Ag2CO3 in P21/m, +3.6% shear strain between [100] and [010] by GGA-PBE => E(ε) − E(0) 0.330 meV/atom, shear stress 0.211 GPa
ordered Ge0.5Si0.5O2 in #65, +2% uniaxial strain along [001] by GGA-PBEsol => E(ε) − E(0) 5.092 meV/atom, stress along the uniaxial loading direction (positive for tension) 9.410 GPa
HfO8TaTi2 in #47, -1% biaxial strain in the (001) plane by CHGNet 0.3.0 (machine-learned potential) => E(ε) − E(0) 3.565 meV/atom, mean biaxial stress (tension positive) -4.826 GPa
Ti2SO in Imm2, +2% uniaxial strain along [100], other dimensions held by MACE-MPA-0 (machine-learned potential) => E(ε) − E(0) 4.072 meV/atom, stress along the uniaxial loading direction (positive for tension) 4.743 GPa
MgPb4Se3Te2 in Cm, +0.75% shear strain between [100] and [010] by GFN1-xTB (tight binding) => E(ε) − E(0) -4.176 meV/atom, shear stress -0.133 GPa
Ba2O6SnTi in #25, +1% uniaxial strain along [001] by GGA-PBE => E(ε) − E(0) 0.500 meV/atom, stress along the uniaxial loading direction (positive for tension) 1.325 GPa
PbSiGe2 in P-4m2, +1% uniaxial strain along [110] by PET-MAD-S 1.6 (machine-learned potential) => E(ε) − E(0) 0.430 meV/atom, stress along the uniaxial loading direction (positive for tension) 0.555 GPa
Sc2Ta2GaAs in F222, +0.8% biaxial strain in the (010) plane by PET-MAD-S 1.6 (machine-learned potential) => E(ε) − E(0) 1.541 meV/atom, mean biaxial stress (tension positive) 1.713 GPa
calcite-type BGaO3 in #167, -0.5% uniaxial strain along [1-100] by GGA-PBEsol => E(ε) − E(0) 0.270 meV/atom, stress along the uniaxial loading direction (positive for tension) -1.729 GPa
GaAlSb2 in R3m, +1.12% shear strain between [1-100] and [11-20] by GGA-PBEsol => E(ε) − E(0) 0.367 meV/atom, shear stress 0.365 GPa
AlCNb2 MAX phase in #194, +2% biaxial strain in the (11-20) plane by PET-OMat-S (machine-learned potential) => E(ε) − E(0) 11.38 meV/atom, mean biaxial stress (tension positive) 6.101 GPa
ScBSe3 in I-4m2, +3% biaxial strain in the (001) plane, other dimensions held by PET-MAD-S 1.6 (machine-learned potential) => E(ε) − E(0) 23.87 meV/atom, mean biaxial stress (tension positive) 5.746 GPa
ScTaO4 in P-1, +1.5% uniaxial strain along [100] by SevenNet-l3i5 (machine-learned potential) => E(ε) − E(0) 1.681 meV/atom, stress along the uniaxial loading direction (positive for tension) 3.229 GPa
w-BN in P63mc, +1.2% biaxial strain in the (0001) plane by GGA-PBE => E(ε) − E(0) 4.840 meV/atom, mean biaxial stress (tension positive) 11.93 GPa
ordered Hf0.25Ti0.75N in #166, -1% uniaxial strain along [0001] by GFN1-xTB (tight binding) => E(ε) − E(0) 0.868 meV/atom, stress along the uniaxial loading direction (positive for tension) -2.913 GPa
ordered In0.5Ga0.5P0.25As0.75 in #6, -3.6% biaxial strain in the (001) plane, other dimensions held by PET-OMat-S (machine-learned potential) => E(ε) − E(0) 30.14 meV/atom, mean biaxial stress (tension positive) -5.611 GPa